hexagonal Hf2MoAl3 in P63/mmc by r2SCAN -> atomic volume 18 Å³/atom